{"formula": "C4H14ClErO9", "sg": "C2/c", "xc": "r2SCAN+rVV10", "electron effective mass m* [mₑ]": 8.80}